Computed values

* Cu3Sn (P63/mmc), +2.25% shear strain between [1-100] and [11-20]: hybrid DFT (HSE06) (remark: without LO-TO splitting) highest-frequency Γ mode without LO–TO splitting 204 1/cm
* InGa2Al3As4Sb2 (Cm), -3% uniaxial strain along [100]: PET-OMAD-S (machine-learned potential) (remark: without LO-TO splitting) highest-frequency Γ mode without LO–TO splitting 353 1/cm
* Hf3InZn2 (P4/mmm, No. 123): MACE-MPA-0 (machine-learned potential) volume 19.2 Å³ per atom
* NSc2 (R-3m, No. 166): DFT (r2SCAN) bulk resistivity × MFP, basal plane 9.642 10⁻¹⁶ Ω m², ρλ product along [001] 40.70 10⁻¹⁶ Ω m²
* AgCuTi (I4mm, No. 107), in the ZrAgCu lattice: hybrid DFT (HSE06) (remark: without LO-TO splitting) highest-frequency Γ mode without LO–TO splitting 197 1/cm
* Zn2RuGa3 (R-3m): DFT (r2SCAN) formation energy per atom -0.04 eV atom⁻¹
* AgPt7 (Fm-3m, No. 225): DFT (r2SCAN) lowest optical phonon frequency at Γ (imaginary shown as negative) 86.28 1/cm
* α-As2Te3, (001) plane strained biaxially by +1%: SCAN+rVV10 strain energy per atom 0.940 meV per atom, ⟨σ∥⟩ (tension positive) 0.558 GPa
* ordered PbS0.8Se0.2 (R3m, No. 160): mTASK calculated band gap 2.51 eV
* tetragonal perovskite O3PbTi, (110) plane strained biaxially by -1%: GW (G0W0@HSE06) calculated minimum direct band gap 4.160 eV
* Ba2Ge3Mn4Pb (Amm2, No. 38): DFT (PBEsol) volume 21.2 Å³ per atom
* InAlWO6 (P-31c): SCAN+rVV10 formation energy per atom -2.52 eV atom⁻¹